r2SCAN+rVV10 run on Ruddlesden-Popper phase Sr5Ti4O13, (001) film clamped to the lattice of LaNiO3, space group Ccce (remark: not checked against measurements) finished: strain energy with respect to the stress-free structure = 283.4 meV per formula unit, average in-plane stress (tensile positive) = -7.5 GPa, in-plane biaxial strain (tensile positive) = -2.24 %
r2SCAN+rVV10 run on clean AlAs(001)-c(4×4)β surface, reaction InCH3(g) → InCH3* (adsorption of a growth species), 1.28 nm² cell (remark: a bond of the slab itself opens) finished: shortest bond from the adsorbed In to the surface's As = 2.74 Å, Hirshfeld charge of the adsorbed In atom = 0.30 e, Hirshfeld charge of the adsorbed C atom = -0.23 e